Calculated properties

1. Zn2NI in Pnma, holes: HSE06 with spin–orbit coupling Seebeck coefficient at 900 K and a carrier concentration of 1e+18 cm⁻³ 799 μV/K, Seebeck coefficient at 900 K and a carrier concentration of 1e+19 cm⁻³ 600 μV/K, Seebeck coefficient at 900 K and a carrier concentration of 1e+20 cm⁻³ 403 μV/K, Seebeck coefficient at 900 K and a carrier concentration of 1e+21 cm⁻³ 209 μV/K
2. Sr2CdAs2 in Cmc21, electrons: r²SCAN with spin–orbit coupling Seebeck coefficient at 900 K and a carrier concentration of 1e+18 cm⁻³ -406 μV/K, Seebeck coefficient at 900 K and a carrier concentration of 1e+19 cm⁻³ -222 μV/K, Seebeck coefficient at 900 K and a carrier concentration of 1e+20 cm⁻³ -107 μV/K
3. BiRhS in P2_13, holes: r²SCAN with spin–orbit coupling (remark: The undoped crystal's own electrons and holes change the coefficient by 10 μV/K or more up to 10¹⁹ per cm³ at 600 K and up to 10²⁰ at 900 K, and the second set's often at heavier doping and lower temperature too. Those values hang on the gap, and on giving electrons and holes the same relaxation time. r2SCAN usually makes a gap too narrow. HSE06 gives these bands a gap of 0.74 eV) Seebeck coefficient at 900 K and a carrier concentration of 1e+18 cm⁻³ 110 μV/K, Seebeck coefficient at 900 K and a carrier concentration of 1e+19 cm⁻³ 157 μV/K, Seebeck coefficient at 900 K and a carrier concentration of 1e+20 cm⁻³ 264 μV/K, Seebeck coefficient at 900 K and a carrier concentration of 1e+21 cm⁻³ 121 μV/K
4. Te2Se in P6_3mc, holes: r²SCAN with spin–orbit coupling (remark: The undoped crystal's own electrons and holes change the coefficient by 10 μV/K or more up to 10¹⁹ per cm³ at 600 K and up to 10²⁰ at 900 K, and the second set's often at heavier doping and lower temperature too. Those values, of which some even have their sign reversed, hang on the gap, and on giving electrons and holes the same relaxation time. r2SCAN usually makes a gap too narrow. HSE06 gives these bands a gap of 0.41 eV) Seebeck coefficient at 900 K and a carrier concentration of 1e+18 cm⁻³ -25 μV/K, Seebeck coefficient at 900 K and a carrier concentration of 1e+19 cm⁻³ 57 μV/K, Seebeck coefficient at 900 K and a carrier concentration of 1e+20 cm⁻³ 313 μV/K, Seebeck coefficient at 900 K and a carrier concentration of 1e+21 cm⁻³ 165 μV/K